pyrochlore calcium pyrotantalate
functional: r2SCAN+rVV10
magnetic moment: 0.0 μB/atom

monoclinic Ag$_4$Ir$_3$NbO$_{32}$S$_8$ [C2/m]
functional: r2SCANh
remark: the magnetic order is undecided
magnetic moment: 0.0 μB/atom

monoclinic Cd$_{16}$Hg$_{15}$O$_{32}$Pb [C2/m]
functional: r2SCANh
magnetic moment: 0.0 μB/atom

rhombohedral Co$_4$Ti$_3$Zn [R$\bar{3}$m]
functional: DFT-r2SCAN
magnetic moment: 0.3 μB/atom

monoclinic Ag$_{40}$O$_{32}$Si$_7$Sn [Cm]
functional: HSEsol
magnetic moment: 0.0 μB/atom

orthorhombic Cu$_2$GeS$_2$Te$_2$Zn [Pmn2$_1$]
functional: DFT-r2SCAN
magnetic moment: 0.0 μB/atom

hexagonal CGaZr$_2$ [P6$_3$/mmc]
functional: revTPSS
magnetic moment: 0.0 μB/atom

orthorhombic calcium thiogallate (CaGa$_2$S$_4$) [Cccm]
functional: r2SCAN+rVV10
magnetic moment: 0.0 μB/atom

tetragonal CaMg$_{30}$O$_{32}$Ti [P4/mmm]
functional: r2SCAN+U
remark: the magnetic order is undecided
magnetic moment: 0.0 μB/atom

monoclinic Fe$_4$Ir$_3$ [C2/m]
functional: DFT-r2SCAN
magnetic moment: 2.0 μB/atom

hexagonal Ga$_3$RuZr$_2$ [P6$_3$/mmc]
functional: DFT-r2SCAN
magnetic moment: 0.1 μB/atom

monoclinic MgSi [P2$_1$/m]
functional: DFT (LDA)
magnetic moment: 0.0 μB/atom